With r2SCAN meta-GGA, we obtain for NbNa2Si4O11 [#87] a mean atomic volume of 13.1 Å³ per atom.
Calculations on GaTiV2N2 (gallium titanium vanadium nitride) [#194] (compare: mixture) with LDA against the same mixture relaxed again yield a LDA energy relative to the mixture of competing phases of -21 meV per atom.